Computed values

Formula, Method, Remark, Result
monoclinic Ga2Se3(010) with a cubic ScPt(110) overlayer, r²SCAN+rVV10, this method failed a lab check: work of separation, work of separation 1.55 J m-2
P63/mmc Zr2N2S(0001) on R-3m Sr3V2O8(0001), r²SCAN+rVV10, -, work of separation 0.791 J m-2; minimum distance across the interface d_min 2.07 Å; potential step due to the interface dipole 3.11 eV